Formula & Space group & Case & Functional & Remark & Electric dipole moment of one repeat length of step (positive for work function change ΔΦ < 0) [D] \\
\hline
NiAl & Pm-3m & step along [010] on the Al-ended (100) surface, unreconstructed, one layer high, from the vicinal (401) surface with terraces 11.4 Å wide, second lowest-energy edge termination in PBEsol at midway chemical potentials, whose least coordinated atom is Al with 6 neighbours, with 0.5 more Al atoms per period than the crystal and its terraces would have & RPBE on rescaled PBEsol geometries & such dipoles came out smaller than the few measured ones & -0.111 \\
copper (Cu) & Fm$\bar{3}$m, no. 225 & close-packed step with a triangular microfacet (type B) between (111) terraces, unreconstructed, one layer high, from the vicinal (775) surface with terraces 13.8 Å wide & DFT (PBEsol) & such dipoles came out smaller than the few measured ones & 0.137 \\